First-principles data

formula	space group	case	method	remark	result
PrNiP4	Pbam	-	DFT (PBE)	-	energy of formation -0.50 eV/atom
rhombohedral AlBN₂	R3m, no. 160	under biaxial strain of -2% in the (0001) plane	DFT (PBEsol)	-	lowest optical phonon at the zone centre (negative if imaginary) 298.9 cm⁻¹
CdZnO2	R3m	-1% biaxial strain in the (11-20) plane	PBE+D4	without LO-TO splitting	top optical phonon 538 cm-1
orthorhombic GaAlNSb	Pmm2, no. 25	-	SevenNet-0 (machine-learned potential)	doubtful: it relaxed to a cell whose proportions differ from the given one's by over 8%	energy of formation -0.23 eV/atom